Calculations on Ba₂BiIrO₆ (P1̄) with DFT-HSE06 (remark: doubtful) yield a maximum local spin moment of 1.046 Bohr magnetons.
Calculations on a sheet of MgSnAt4 with r2SCAN+rVV10 yield an E_vac − E_CBM of 3.40 eV.
With DFT-r2SCAN, we obtain for the PdV(100) surface (P4/nmm) (13.8 Å thick) (remark: doubtful: a missing or small moment may come from starting with too little spin, or none) a workfunction of 4.15 eV.
Calculations on GaLa₂N₃ (C2/c) with DFT-HSE06 yield an a-axis lattice constant of 5.707 Å, a lattice parameter b of 10.91 Å, a cell length c of 11.95 Å, a ρ of 6.973 g/cm^3, a nearest-neighbor distance averaged over all atoms of 2.120 Å and a lattice parameter β (conventional cell) of 93.52 degrees. Experiment gives GaLa2N3 (phase not stated) a density of 6.97 g/cm³ (167 K, calculated from X-ray cell).
With DFT-PBEsol, we obtain for the HfNb₂O₈Ti(010) surface (Cmm2) (10.1 Å thick) a near-Fermi-level density of states (DOS, window half-width ≈ 0.2 eV) of 0.392 states/eV per atom, a spin polarization near E_F of 52.92 % and a maximum local spin moment of 0.407 Bohr magnetons.
Calculations on Ag₂InMgSr₁₂ (Cmmm) with optPBE-vdW (remark: doubtful: it includes the strain energy of another functional's geometry) yield a ΔH_f of -0.14 eV per atom.
Calculations on CN₂O₂Sm₂ (P3̄m1) with TM yield a magnetic moment of 1.43 μB per atom.
With DFT-r2SCAN, we obtain for the (100) surface of CsK2CdF5 (Immm) (8.7 Å film) an E_vac − E_CBM of 1.10 eV.
With DFT (LDA), we obtain for BiN₂Sc₄Sn (P6̄m2) (remark: doubtful: it includes the strain energy of another functional's geometry) a ΔH_f of -1.53 eV per atom.
Calculations on a neutral Sn vacancy in a sheet of ZrTi2Sn2Se10 (30-atom cell) with DFT (LDA) (remark: doubtful) yield a workfunction of 5.74 eV.
Calculations on a neutral Ag vacancy (site 2 of 3) in Ag6TaNbS8 (P-4m2) (32-atom cell, from the pure elements) with r2SCAN+D3(BJ)-ATM (remark: doubtful: it includes the strain energy of another functional's geometry) yield a ΔE_f of 1.11 eV.
Calculations on the AuCaGaIn(100) surface (C2/m) (10.4 Å thick) with SOGGA (remark: doubtful) yield a near-Fermi-level density of states (DOS, window half-width ≈ 0.2 eV) of 0.385 states/eV per atom.
With DFT-PBEsol, we obtain for a bromine substitutional on fluorine (Br_F) (next to 1 Ca and 2 V) in CaF₄V (I4₁md) (on 1 of 16 sublattice sites) a net spin magnetic moment per cell of 12 Bohr magnetons and a maximum local spin moment of 2.376 Bohr magnetons.
With HSEsol, we obtain for NbP₂Si₂Ta (P4mm) a near-Fermi-level density of states (DOS, window half-width ≈ 0.4 eV) of 0.180 states/eV per atom.
With DFT-PBEsol, we obtain for a neutral Si-on-Ge antisite (site 4 of 7) in Sn3Ge7Si6 (R3m) (48-atom cell, from the pure elements) (remark: doubtful: it relaxed to a cell whose proportions differ from the given one's by over 8%) a ΔE_f of 0.08 eV.
Calculations on langasite-type Ba₃Ga₃NbO₁₄Si₂ with r2SCAN+rVV10 yield a calculated widest DOS gap near the Fermi level E_F of 4.112 eV and a calculated energy of the lowest unoccupied state relative to the highest occupied state of 4.112 eV.
Calculations on Ba₂Br₂Cu₃O₄ (Fmmm) with DFT-PBEsol yield a near-Fermi-level density of states (DOS, window half-width ≈ 0.4 eV) of 0.246 states/eV per atom, a spin polarization near E_F of 20.42 % and a maximum local spin moment of 0.383 Bohr magnetons.
Calculations on a neutral germanium monovacancy (VGe) (next to 2 Ge and 2 Si) in ordered Ge₀.₆Si₀.₄ (I4₁/amd) (supercell of 30 atoms, under silicon-rich conditions) with DFT-HSE06 (remark: doubtful: it includes the strain energy of another functional's geometry) yield a ΔE_f of 3.44 eV.
With MS1, we obtain for the AlGaNSb(010) surface (Cc) (3.7 Å thick) a calculated band gap E_g of 1.73 eV.
Calculations on Au₁₅Ca₁₂Ga (R3̄) with r2SCAN-L yield a near-Fermi-level density of states (DOS, window half-width ≈ 0.4 eV) of 0.452 states/eV per atom.
Calculations on a neutral barium monovacancy (VBa) (13-fold site) in Ba₅GaSi₂ (I4/mcm) (32-atom host supercell, chemical potentials taken from the elemental phases) with DFT-HSE06 (remark: doubtful: it includes the strain energy of another functional's geometry) yield a ΔE_f of 1.52 eV.
Calculations on a (110) film of Co5Pt4 (about 11 Å thick ({100} on the underlying cubic axes)) with DFT-r2SCAN yield a workfunction of 5.03 eV.
Calculations on Pd₆ScSn₂ (P6̄2m) with HSE12s yield a near-Fermi-level density of states (DOS, window half-width ≈ 0.2 eV) of 0.191 states/eV per atom.
Calculations on a scandium substitutional on niobium (ScNb) in Cr3Si-type Nb₃Rh (on 1 of 24 sublattice sites) with HISS yield a near-Fermi-level density of states (DOS, window half-width ≈ 0.4 eV) of 0.446 states/eV per atom.